monoclinic Co₂RhSnY₂ in C2/m (on the lattice of Y2Co2RhGe) was studied in DFT-PBEsol, where its electronic DOS in a window of about ±0.2 eV centered on the Fermi energy equals 0.838 states/eV per atom.